- SnSi11 [P-4m2], V_{Si}⁰ center (site 5 of 6), 24-atom host supercell: DFT (PBEsol) average outward relaxation of the first-neighbor shell around the defect -0.145 Å, maximum host-atom displacement Δr_max 1.115 Å
- Pb2SnSe3 [P-3m1], Sn_{Se}⁰ center (next to 3 Pb and 3 Sn), 24-atom host supercell: DFT (PBE) average outward relaxation of the first-neighbor shell around the defect -0.002 Å, maximum host-atom displacement Δr_max 0.130 Å
- ordered Cd0.5Zn0.5Te [P-4m2], V_{Cd}⁰ center, 32-atom host supercell: DFT (PBEsol) average outward relaxation of the first-neighbor shell around the defect -0.292 Å, maximum host-atom displacement Δr_max 0.303 Å
- Ga2AlSb3 [P3m1], neutral Sb vacancy (next to 4 Ga), 24-atom cell: DFT (PBEsol) average outward relaxation of the first-neighbor shell around the defect -0.286 Å, maximum host-atom displacement Δr_max 0.923 Å
- WP [P-6m2], V_{W}⁰ center, 36-atom host supercell: DFT (PBE) average outward relaxation of the first-neighbor shell around the defect -0.060 Å, maximum host-atom displacement Δr_max 0.065 Å
- FeCoF4 [Cmmm], V_{Co}⁰ center, 24-atom host supercell: DFT (PBE) average outward relaxation of the first-neighbor shell around the defect 0.184 Å, maximum host-atom displacement Δr_max 0.227 Å
- rhombohedral Sb, V_{Sb}⁰ center, 32-atom host supercell: DFT (PBEsol) average outward relaxation of the first-neighbor shell around the defect -0.054 Å, maximum host-atom displacement Δr_max 0.197 Å
- face-centered cubic Hf, V_{Hf}⁰ center, 27-atom host supercell: DFT (PBEsol) average outward relaxation of the first-neighbor shell around the defect 0.052 Å, maximum host-atom displacement Δr_max 0.052 Å
- MgCdHgTe3 [Imm2], neutral Te vacancy (next to 2 Cd and 2 Mg), 30-atom cell: r2SCAN meta-GGA average outward relaxation of the first-neighbor shell around the defect -0.142 Å, maximum host-atom displacement Δr_max 0.904 Å
- orthorhombic BaCl2 [Pnma], V_{Ba}⁰ center, 24-atom host supercell: r2SCAN meta-GGA average outward relaxation of the first-neighbor shell around the defect -0.045 Å, maximum host-atom displacement Δr_max 2.164 Å
- K2NaAlF6 [Fm-3m], V_{F}⁰ center, 40-atom host supercell: r2SCAN meta-GGA average outward relaxation of the first-neighbor shell around the defect -0.011 Å, maximum host-atom displacement Δr_max 0.040 Å
- In3Te4 [Fd-3m], Te_{In}⁰ center (6-fold site), 28-atom host supercell: r2SCAN meta-GGA average outward relaxation of the first-neighbor shell around the defect 0.069 Å, maximum host-atom displacement Δr_max 0.090 Å
- LaYAl2O6 [R32], V_{Al}⁰ center, 40-atom host supercell: DFT (PBE) average outward relaxation of the first-neighbor shell around the defect 0.145 Å, maximum host-atom displacement Δr_max 0.621 Å
- Hf3CN2 [I4/mmm], V_{Hf}⁰ center (next to 4 C and 2 N), 30-atom host supercell: DFT (PBE) average outward relaxation of the first-neighbor shell around the defect 0.070 Å, maximum host-atom displacement Δr_max 0.108 Å
- CdBe4SSe4 [Imm2], V_{Be}⁰ center (next to 4 Se), 30-atom host supercell: DFT (PBE) average outward relaxation of the first-neighbor shell around the defect 0.033 Å, maximum host-atom displacement Δr_max 0.178 Å
- HfSn2Se6 [C2/m], V_{Se}⁰ center (next to 1 Hf and 2 Sn), 27-atom host supercell: PBE+D3(BJ) average outward relaxation of the first-neighbor shell around the defect 0.269 Å, maximum host-atom displacement Δr_max 0.340 Å
- Hf2S [P6_3/mmc], V_{S}⁰ center, 24-atom host supercell: DFT (PBEsol) average outward relaxation of the first-neighbor shell around the defect -0.084 Å, maximum host-atom displacement Δr_max 0.086 Å
- NbWMo2S8 [Pmm2], neutral W-on-Mo antisite (site 2 of 2), 24-atom cell: rev-vdW-DF2 average outward relaxation of the first-neighbor shell around the defect 0.000 Å, maximum host-atom displacement Δr_max 0.006 Å
- YSc2InN4 [P2/m], In_{Sc}⁰ center (site 1 of 2), 32-atom host supercell: r2SCAN meta-GGA average outward relaxation of the first-neighbor shell around the defect 0.055 Å, maximum host-atom displacement Δr_max 0.072 Å
- Pb3Cd2S3Te2 [Cm], neutral Pb-on-Te antisite (site 1 of 2), 30-atom cell: DFT (PBEsol) average outward relaxation of the first-neighbor shell around the defect 0.000 Å, maximum host-atom displacement Δr_max 0.310 Å
- ZrAs2 [Pnma], V_{As}⁰ center (8-fold site), 24-atom host supercell: DFT-LDA average outward relaxation of the first-neighbor shell around the defect -0.066 Å, maximum host-atom displacement Δr_max 0.198 Å
- erniggliite (Tl2As2SnS6), S_{Tl}⁰ center, 33-atom host supercell: DFT (PBE) average outward relaxation of the first-neighbor shell around the defect -0.054 Å, maximum host-atom displacement Δr_max 0.379 Å
- W3MoS4Se4 [Pmm2], neutral W vacancy (site 1 of 3), 24-atom cell: PBE+D3(BJ) average outward relaxation of the first-neighbor shell around the defect 0.023 Å, maximum host-atom displacement Δr_max 0.082 Å
- In3Ga4As7 [Cm], neutral As vacancy (site 1 of 7), 42-atom cell: DFT (PBE) average outward relaxation of the first-neighbor shell around the defect -0.260 Å, maximum host-atom displacement Δr_max 0.452 Å
- ordered SrSe0.5S0.5 [P4/nmm], V_{Se}⁰ center (site 2 of 2), 32-atom host supercell: DFT (PBE) average outward relaxation of the first-neighbor shell around the defect -0.005 Å, maximum host-atom displacement Δr_max 0.019 Å
- Ga5AlAs6 [R3], V_{As}⁰ center (site 4 of 4), 24-atom host supercell: DFT (PBEsol) average outward relaxation of the first-neighbor shell around the defect -0.320 Å, maximum host-atom displacement Δr_max 0.371 Å
- ordered SnGe1.5Si0.5N4 [Cm], V_{N}⁰ center (site 6 of 6), 28-atom host supercell: DFT (PBEsol) average outward relaxation of the first-neighbor shell around the defect 0.047 Å, maximum host-atom displacement Δr_max 0.244 Å
- Y2TaNbO8 [C2], neutral Y vacancy (site 2 of 2), 24-atom cell: r2SCAN meta-GGA average outward relaxation of the first-neighbor shell around the defect 0.168 Å, maximum host-atom displacement Δr_max 0.311 Å
- GeSiCSn [P3m1], V_{Sn}⁰ center (site 2 of 3), 36-atom host supercell: DFT (PBEsol) average outward relaxation of the first-neighbor shell around the defect -0.126 Å, maximum host-atom displacement Δr_max 2.276 Å
- GeSi2 [Cm], neutral Si-on-Ge antisite (site 3 of 4), 36-atom cell: DFT (PBE) average outward relaxation of the first-neighbor shell around the defect -0.042 Å, maximum host-atom displacement Δr_max 0.047 Å
- GeSb2Se2Te2 [R3m], V_{Te}⁰ center (next to 3 Sb), 28-atom host supercell: rVV10 average outward relaxation of the first-neighbor shell around the defect -0.180 Å, maximum host-atom displacement Δr_max 0.390 Å
- GaAl5PAs5 [Pm], Ga_{Al}⁰ center (site 1 of 5), 24-atom host supercell: DFT (PBE) average outward relaxation of the first-neighbor shell around the defect 0.009 Å, maximum host-atom displacement Δr_max 0.010 Å